{"formula": "melt-quenched amorphous Ta2O5-HfO2-ZrO2-Nb2O5 (molar ratio 40.1:39.4:14.6:5.8)", "xc": "r2SCAN+rVV10", "remark": "a learned potential made the glass; this method failed its lab check; its conductivities tend to be low", "κAF(300 K) [W/m·K]": 0.714, "coefficient of thermal diffusivity at 300 K [mm²/s]": 0.314}
{"formula": "melt-quenched amorphous ZrO2-HfO2-Lu2O3 (molar ratio 56.2:39.6:4.2)", "xc": "r2SCAN+rVV10", "remark": "a learned potential made the glass; this method failed its lab check; its conductivities tend to be low", "κAF(300 K) [W/m·K]": 0.926, "coefficient of thermal diffusivity at 300 K [mm²/s]": 0.363}
{"formula": "melt-quenched amorphous Ge50Te30Sb15Sn5", "xc": "r2SCAN+rVV10", "remark": "a learned potential made the glass; this method failed its lab check; its conductivities tend to be low", "κAF(300 K) [W/m·K]": 0.183, "coefficient of thermal diffusivity at 300 K [mm²/s]": 0.134}
{"formula": "amorphous As32Ge31Te37", "xc": "r2SCAN+rVV10", "remark": "a learned potential made the glass; this method failed its lab check; its conductivities tend to be low", "κAF(300 K) [W/m·K]": 0.146, "coefficient of thermal diffusivity at 300 K [mm²/s]": 0.110}
{"formula": "melt-quenched amorphous Hf18.18N18.18O45.45Si18.18", "xc": "r2SCAN+rVV10", "remark": "a learned potential made the glass; this method failed its lab check; its conductivities tend to be low", "κAF(300 K) [W/m·K]": 0.652, "coefficient of thermal diffusivity at 300 K [mm²/s]": 0.303}
{"formula": "melt-quenched amorphous In2O3-SnO2-ZnO (33.3 mol% SnO2 and 27.8 mol% ZnO, balance In2O3)", "xc": "r2SCAN+rVV10", "remark": "a learned potential made the glass; this method failed its lab check; its conductivities tend to be low", "κAF(300 K) [W/m·K]": 0.810, "coefficient of thermal diffusivity at 300 K [mm²/s]": 0.320}
{"formula": "melt-quenched amorphous In2O3-Ga2O3-ZnO (31.2 mol% In2O3 and 25 mol% Ga2O3, balance ZnO)", "xc": "r2SCAN+rVV10", "remark": "a learned potential made the glass; this method failed its lab check; its conductivities tend to be low", "κAF(300 K) [W/m·K]": 0.802, "coefficient of thermal diffusivity at 300 K [mm²/s]": 0.307}
{"formula": "melt-quenched amorphous HfO2-SrO-Sc2O3 (molar ratio 61.5:35.9:2.6)", "xc": "r2SCAN+rVV10", "remark": "a learned potential made the glass; this method failed its lab check; its conductivities tend to be low", "κAF(300 K) [W/m·K]": 0.695, "coefficient of thermal diffusivity at 300 K [mm²/s]": 0.306}
{"formula": "amorphous Al29Ti27Zr25La19 oxide", "xc": "r2SCAN+rVV10", "remark": "a learned potential made the glass; this method failed its lab check; its conductivities tend to be low", "κAF(300 K) [W/m·K]": 0.951, "coefficient of thermal diffusivity at 300 K [mm²/s]": 0.390}
{"formula": "melt-quenched amorphous TiO2-PbO (molar ratio 80:20)", "xc": "r2SCAN+rVV10", "remark": "a learned potential made the glass; this method failed its lab check; its conductivities tend to be low", "κAF(300 K) [W/m·K]": 0.911, "coefficient of thermal diffusivity at 300 K [mm²/s]": 0.371}
{"formula": "amorphous Zn54Ga23In23 oxide", "xc": "r2SCAN+rVV10", "remark": "a learned potential made the glass; this method failed its lab check; its conductivities tend to be low", "κAF(300 K) [W/m·K]": 0.750, "coefficient of thermal diffusivity at 300 K [mm²/s]": 0.290}
{"formula": "melt-quenched amorphous Si0.95Sr0.05O0.09N1.24", "xc": "r2SCAN+rVV10", "remark": "a learned potential made the glass; this method failed its lab check; its conductivities tend to be low", "κAF(300 K) [W/m·K]": 1.30, "coefficient of thermal diffusivity at 300 K [mm²/s]": 0.640}
{"formula": "melt-quenched amorphous N7Si93 (ρ = 2.479 g/cm³)", "xc": "r2SCAN+rVV10", "remark": "a learned potential made the glass; this method failed its lab check; its conductivities tend to be low", "κAF(300 K) [W/m·K]": 0.780, "coefficient of thermal diffusivity at 300 K [mm²/s]": 0.438}
{"formula": "melt-quenched amorphous Se52As42Sb6", "xc": "r2SCAN+rVV10", "remark": "a learned potential made the glass; this method failed its lab check; its conductivities tend to be low", "κAF(300 K) [W/m·K]": 0.151, "coefficient of thermal diffusivity at 300 K [mm²/s]": 0.111}
{"formula": "melt-quenched amorphous Hf0.7La0.23Si0.07O0.88N0.67", "xc": "r2SCAN+rVV10", "remark": "a learned potential made the glass; this method failed its lab check; its conductivities tend to be low", "κAF(300 K) [W/m·K]": 0.726, "coefficient of thermal diffusivity at 300 K [mm²/s]": 0.319}
{"formula": "melt-quenched amorphous Te52.38Ge38.1Sb9.52", "xc": "r2SCAN+rVV10", "remark": "a learned potential made the glass; this method failed its lab check; its conductivities tend to be low", "κAF(300 K) [W/m·K]": 0.169, "coefficient of thermal diffusivity at 300 K [mm²/s]": 0.132}
{"formula": "melt-quenched amorphous Hf0.89La0.11O1.8N0.09", "xc": "r2SCAN+rVV10", "remark": "a learned potential made the glass; this method failed its lab check; its conductivities tend to be low", "κAF(300 K) [W/m·K]": 0.819, "coefficient of thermal diffusivity at 300 K [mm²/s]": 0.330}
{"formula": "melt-quenched amorphous ZnO-HfO2 (molar ratio 75:25)", "xc": "r2SCAN+rVV10", "remark": "a learned potential made the glass; this method failed its lab check; its conductivities tend to be low", "κAF(300 K) [W/m·K]": 0.781, "coefficient of thermal diffusivity at 300 K [mm²/s]": 0.288}
{"formula": "melt-quenched amorphous Al2O3-B2O3-SiO2-SrO (molar ratio 44.6:20.7:26.4:8.3)", "xc": "r2SCAN+rVV10", "remark": "a learned potential made the glass; this method failed its lab check; its conductivities tend to be low", "κAF(300 K) [W/m·K]": 0.931, "coefficient of thermal diffusivity at 300 K [mm²/s]": 0.448}
{"formula": "melt-quenched amorphous SiO2-P2O5-MgO (molar ratio 76.8:8.1:15.1)", "xc": "r2SCAN+rVV10", "remark": "a learned potential made the glass; this method failed its lab check; its conductivities tend to be low", "κAF(300 K) [W/m·K]": 0.910, "coefficient of thermal diffusivity at 300 K [mm²/s]": 0.501}
{"formula": "melt-quenched amorphous Ta2O5-ZrO2-SiO2 (molar ratio 48.1:40:11.9)", "xc": "r2SCAN+rVV10", "remark": "a learned potential made the glass; this method failed its lab check; its conductivities tend to be low", "κAF(300 K) [W/m·K]": 0.757, "coefficient of thermal diffusivity at 300 K [mm²/s]": 0.334}
{"formula": "melt-quenched amorphous Te50As38In12", "xc": "r2SCAN+rVV10", "remark": "a learned potential made the glass; this method failed its lab check; its conductivities tend to be low", "κAF(300 K) [W/m·K]": 0.132, "coefficient of thermal diffusivity at 300 K [mm²/s]": 0.107}
{"formula": "melt-quenched amorphous SnO2-ZnO-HfO2-GeO2 (molar ratio 68:14:12:6)", "xc": "r2SCAN+rVV10", "remark": "a learned potential made the glass; this method failed its lab check; its conductivities tend to be low", "κAF(300 K) [W/m·K]": 0.802, "coefficient of thermal diffusivity at 300 K [mm²/s]": 0.323}
{"formula": "melt-quenched amorphous Ta2O5-HfO2 (molar ratio 37.9:62.1)", "xc": "r2SCAN+rVV10", "remark": "a learned potential made the glass; this method failed its lab check; its conductivities tend to be low", "κAF(300 K) [W/m·K]": 0.724, "coefficient of thermal diffusivity at 300 K [mm²/s]": 0.309}